Computed values

the first intermediate in the aqueous cleavage of the Ti-N bond of Ti(OH)3-NHTi(OH)3 (a cluster model of the oxidised surface of a nitride of Ti) by oxalic acid (3 further explicit waters, etchant at 1 mol/L, a path on which the metal first binds the new group; at this point: with the bond whole and a new group other than water on the metal) was studied in ωB97M-V/SMD//B3LYP-D4, where its WBI of the Ti–N bond to the leaving group equals 0.41, its IAO partial charge of the central Ti equals 1.39 e and its leaving-nitrogen IAO charge equals -0.94 e.
Within ωB97M-V/SMD//B3LYP-D4, the second intermediate in the aqueous cleavage of the Ti-N bond of Ti(OH)3-NHTi(OH)3 (a cluster model of the oxidised surface of a nitride of Ti) by HF2⁻ (3 further explicit waters, etchant at 1 mol/L, a path on which the metal first binds the new group; at this point: with the bond whole and a new group other than water on the metal) is found to have a WBI of the Ti–N bond to the leaving group of 0.44, an IAO partial charge of the central Ti of 1.45 e and a leaving-nitrogen IAO charge of -0.96 e.
the second transition state in the aqueous cleavage of the Ti-N bond of Ti(OOH)(OH)2-NHTi(OH)3 (a cluster model of titanium nitride in peroxide) by H3PO4 (3 further explicit waters, etchant at 1 mol/L, a path on which the metal first binds the new group; at this point: H transfer) was studied in ωB97M-V/SMD//B3LYP-D4, where its WBI of the Ti–N bond to the leaving group equals 0.41, its IAO partial charge of the central Ti equals 1.37 e and its leaving-nitrogen IAO charge equals -0.93 e.
Within ωB97M-V/SMD//B3LYP-D4, the first transition state in the aqueous cleavage of the Ti-N bond of Ti(OH)3-NH2 (a cluster model of the oxidised surface of a nitride of Ti) by F⁻ (3 further explicit waters, etchant at 1 mol/L, a path on which the metal first binds the new group; at this point: Ti-F forms) is found to have a WBI of the Ti–N bond to the leaving group of 0.33, an IAO partial charge of the central Ti of 1.37 e, a leaving-nitrogen IAO charge of -0.80 e and a Wiberg bond index (WBI) for the incipient Ti–F bond of 0.10.
Within ωB97M-V/SMD//B3LYP-D4, the first transition state in the aqueous cleavage of the Ti-N bond of Ti(OH)3-NHTi(OH)3 (a cluster model of the oxidised surface of a nitride of Ti) by H2O2 (keeping its O-O bond) (3 further explicit waters, etchant at 1 mol/L, a path on which the metal first binds the new group; at this point: Ti-O forms) is found to have a WBI of the Ti–N bond to the leaving group of 0.53, an IAO partial charge of the central Ti of 1.50 e, a leaving-nitrogen IAO charge of -0.93 e and a Wiberg bond index (WBI) for the incipient Ti–O bond of 0.06.